{"compound": "AlN (aluminum nitride)", "system": "substitutional Ni on the Al site, charge state +1, S = 1, approximately C_3v symmetry", "method": "DD-PBE0 on HSE06 geometries", "remark": "may be spin-contaminated", "net spin on all the Al atoms [electrons]": 0.06, "net spin on all the N atoms [electrons]": 0.32, "net spin on all the Ni atoms [electrons]": 1.62}